Computed values

When YScIn2N4 in P2/m is calculated with SevenNet-l3i5 (machine-learned potential), the shear modulus (Hill average) is 79.19 GPa, the Young's modulus (Hill average) is 206.5 GPa, the Poisson's ratio (Hill average) is 0.304, the longitudinal speed of sound in a polycrystal is 6.508 km/s, the transverse speed of sound in a polycrystal is 3.453 km/s and the elastic Debye temperature is 487.2 K.
When ordered Ta0.5Nb0.5S4 in P422 is calculated with SevenNet-l3i5 (machine-learned potential), the shear modulus (Hill average) is 29.15 GPa, the Young's modulus (Hill average) is 74.28 GPa, the highest zone-centre vibration of the computed cell is 300.4 cm⁻¹, the Poisson's ratio (Hill average) is 0.274, the longitudinal speed of sound in a polycrystal is 4.519 km/s and the transverse speed of sound in a polycrystal is 2.520 km/s.
We ran PET-OMAD-S (machine-learned potential) on Sc4AlInN6 in Cmmm and found that its shear modulus (Hill average) is 140.3 GPa, its Young's modulus (Hill average) is 338.9 GPa, its highest zone-centre vibration of the computed cell is 607.0 cm⁻¹ and its energy of mixing from Sc2InN3 and Sc2AlN3 in the I4/mmm structure is 20.02 meV/atom.
We ran SevenNet-0 (machine-learned potential) on In5P4As in Imm2 and found that its shear modulus (Hill average) is 26.88 GPa, its Young's modulus (Hill average) is 69.31 GPa, its Poisson's ratio (Hill average) is 0.289, its Vickers hardness (empirical estimate) is 4.059 GPa, its longitudinal speed of sound in a polycrystal is 4.360 km/s and its transverse speed of sound in a polycrystal is 2.374 km/s.